According to DFT (r2SCAN), C migration by the interstitial mechanism in NiAl (Pm-3m) (at the highest saddle for diffusion in three dimensions, C next to 2 Ni and 2 Al) has a shortest C-Ni distance of 1.85 Å, a shortest C-Al distance of 1.92 Å, a distance of C from the nearest ideal Ni site of 1.58 Å and a length of C's hop of 1.43 Å.